{"compound": "clean c-TaN(100), distorted", "system": "bis(acetylacetonato)dioxomolybdenum adsorbed, 1.54 nm² slab cell, gas phase at 10 Pa", "method": "transition-state theory on optB88-vdW//r²SCAN+rVV10", "remark": "not checked against measurements; a structure isn't fully relaxed; crowded by its periodic images; its electronic state is in doubt; the adsorbed molecule has a nearly broken bond; the ideal slab's distortion is peculiar to this cell", "log10 of the equilibrium site occupancy (fraction of sites) by the intact molecule at 250 °C, neglecting reactions": 0.0}
{"compound": "non-crystalline SiO2 with 4.1 surface OH groups per square nanometer", "system": "(1,3-cyclohexadiene)(methylcyclopentadienyl)iridium adsorbed, 1.45 nm² slab cell, gas phase at 10 Pa", "method": "transition-state theory on r²SCAN+rVV10", "remark": "not checked against measurements; one patch of a glass that a learned potential made; the slab has a lower form", "log10 of the equilibrium site occupancy (fraction of sites) by the intact molecule at 250 °C, neglecting reactions": -4.1}
{"compound": "β-Si3N4(0001) with 6.0 OH and 6.0 NH per nm², carrying the product of O-H* + RuCp2 → O-Ru(C5H5)* + CpH", "system": "H2 adsorbed, 1.50 nm² slab cell, gas phase at 10 Pa", "method": "transition-state theory on rev-vdW-DF2//r²SCAN+rVV10", "remark": "not checked against measurements; the slab has a lower form", "log10 of the equilibrium site occupancy (fraction of sites) by the intact molecule at 250 °C, neglecting reactions": -6.2}
{"compound": "bare copper(111)", "system": "(cyclopentadienyl)tris(dimethylamido)hafnium adsorbed on a full inhibitor layer of (dimethylamino)dimethyl(octyl)silane (bound by SiMe2(nOct)(NMe2) → SiC12H28N* + ½ H2; 1.3 per nm²), less one molecule per cell,, 1.48 nm² slab cell, gas phase at 10 Pa", "method": "transition-state theory on optB88-vdW//r²SCAN+rVV10", "remark": "not checked against measurements; with estimated vibrations", "log10 of the equilibrium site occupancy (fraction of sites) by the intact molecule at 250 °C, neglecting reactions": -0.8}
{"compound": "rutile SnO2(110) bearing 4.7 on-top (terminal) OH and 4.7 bridging OH per square nanometre", "system": "tetrakis(dimethylamido)hafnium adsorbed on a full inhibitor layer of (dimethylamino)trimethylsilane (bound by SiMe3(NMe2) + H* → SiC3H9* + C2H7N; 2.3 per nm²), less one molecule per cell,, 1.29 nm² slab cell, gas phase at 10 Pa", "method": "transition-state theory on r²SCAN+rVV10", "remark": "not checked against measurements; sensitive to the slab's thickness; with estimated vibrations", "log10 of the equilibrium site occupancy (fraction of sites) by the intact molecule at 250 °C, neglecting reactions": -5.5}
{"compound": "bare Pt(111)", "system": "tetrakis(dimethylamido)hafnium adsorbed on a full inhibitor layer of pyridine (bound by pyridine → C5H4N* + ½ H2; 4.2 per nm²), 1.67 nm² cell, gas at 10 Pa", "method": "transition-state theory on optB88-vdW//r²SCAN+rVV10", "remark": "not checked against measurements; with estimated vibrations", "log10 of the equilibrium site occupancy (fraction of sites) by the intact molecule at 250 °C, neglecting reactions": -7.7}
{"compound": "bare tungsten(110)", "system": "HfCl4 adsorbed on a full inhibitor layer of (dimethylamino)dimethyl(3,3,3-trifluoropropyl)silane (bound by SiMe2(C2H4CF3)(NMe2) → SiC6H13NF3* + CH3*; 1.3 per nm²), less one molecule per cell,, 1.48 nm² slab cell, gas phase at 10 Pa", "method": "transition-state theory on r²SCAN+rVV10", "remark": "not checked against measurements; with estimated vibrations", "log10 of the equilibrium site occupancy (fraction of sites) by the intact molecule at 250 °C, neglecting reactions": 0.0}
{"compound": "bare molybdenum(110)", "system": "tricarbonyl(cycloheptatriene)molybdenum adsorbed on a full inhibitor layer of acetic acid (bound by AcOH → C2H3O* + O* + ½ H2; 3.9 per nm²), less one molecule per cell,, 1.54 nm² slab cell, gas phase at 10 Pa", "method": "transition-state theory on rev-vdW-DF2//r²SCAN+rVV10", "remark": "not checked against measurements; with estimated vibrations", "log10 of the equilibrium site occupancy (fraction of sites) by the intact molecule at 250 °C, neglecting reactions": -1.9}
{"compound": "bare NiSi(010), in the setting Pnma, whose b is the shortest axis", "system": "MoO2Cl2 adsorbed on a full inhibitor layer of aniline (bound by aniline → C6H6N* + H*; 2.7 per nm²), 1.13 nm² cell, gas at 10 Pa", "method": "transition-state theory on optB88-vdW//r²SCAN+rVV10", "remark": "not checked against measurements; the slab has a lower form; with estimated vibrations", "log10 of the equilibrium site occupancy (fraction of sites) by the intact molecule at 400 °C, neglecting reactions": 0.0}
{"compound": "non-crystalline HfO2 with 6.7 surface OH groups per square nanometer", "system": "tetraisopropoxohafnium adsorbed on a full inhibitor layer of bis(dimethylamino)dimethylsilane (bound by SiMe2(NMe2)2 + H* → SiC4H12N* + C2H7N; 1.7 per nm²), less one molecule per cell,, 1.19 nm² slab cell, gas phase at 10 Pa", "method": "transition-state theory on ωB97M-V//r²SCAN+rVV10", "remark": "not checked against measurements; crowded by its periodic images; one patch of a glass that a learned potential made; with estimated vibrations", "log10 of the equilibrium site occupancy (fraction of sites) by the intact molecule at 250 °C, neglecting reactions": -1.7}
{"compound": "TiN (100), bare", "system": "tricarbonyl(trimethylenemethane)ruthenium adsorbed on a full inhibitor layer of isopropanol (bound by iPrOH → C3H7O* + ½ H2; 5.0 per nm²), 1.78 nm² slab cell, gas phase at 10 Pa", "method": "transition-state theory on optB88-vdW//r²SCAN+rVV10", "remark": "not checked against measurements; with estimated vibrations", "log10 of the equilibrium site occupancy (fraction of sites) by the intact molecule at 250 °C, neglecting reactions": -9.0}
{"compound": "bare ruthenium(0001)", "system": "bis(cyclopentadienyl)nickel adsorbed on a full inhibitor layer of (dimethylamino)trimethylsilane (bound by SiMe3(NMe2) → SiC5H14N* + ½ H2; 1.9 per nm²), less one molecule per cell,, 1.57 nm² slab cell, gas phase at 10 Pa", "method": "transition-state theory on optB88-vdW//r²SCAN+rVV10", "remark": "not checked against measurements; with estimated vibrations", "log10 of the equilibrium site occupancy (fraction of sites) by the intact molecule at 250 °C, neglecting reactions": 0.0}